Zr2CoGa8 (space group P4/mmm), (101) surface plane, spin polarization neglected by DFT-r2SCAN → work function 4.15 eV